Calculated properties

With ωB97M-V//ωB97X-D3(BJ), we obtain for the gas-phase dissociative ionization e⁻ + Zr(iPr)(OMe)3 → Zr(OMe)3 + iPr⁺ + 2 e⁻ (remark: not checked against measurements) a thermodynamic threshold energy at 0 K of 9.90 eV.
With RPBE on rescaled r²SCAN geometries, we obtain for fluorine at an interstitial site in cubic Ni$_3$Al (Pm$\bar{3}$m, no. 221) (most stable site, F next to 1 Al and 3 Ni, F taken from F2 gas) (remark: not checked against measurements; run without spin, though r2SCAN would give the crystal moments) a solution energy without ZPE correction of 1.07 eV and a solution energy E$_{sol}$ with r²SCAN ZPE of 1.12 eV.